First-principles data

Task: estimate the HSE06 result for BaAg₂GeTe₃Se (P1).
Answer: theoretical minimum vertical gap between the valence and conduction bands 0.21 eV, theoretical SOC-corrected band gap 0.26 eV and theoretical direct gap Eg,dir with spin-orbit coupling included 0.26 eV